Within EAM (force field), Cu5Au6 (#71) is found to have a frequency of the lowest Γ-point optical mode (negative values denote imaginary frequencies) of 34.34 cm-1.
Within PET-MAD-S 1.6 (machine-learned potential), Pt8Ge (#139) is found to have a frequency of the lowest Γ-point optical mode (negative values denote imaginary frequencies) of 52.98 cm-1.
Al2Au2MgBa (#164) was studied in DFT-PBEsol, where its frequency of the lowest Γ-point optical mode (negative values denote imaginary frequencies) equals 59.14 cm-1.
InRhRuTi (#216) was studied in DFT-PBEsol, where its frequency of the lowest Γ-point optical mode (negative values denote imaginary frequencies) equals 203.6 cm-1.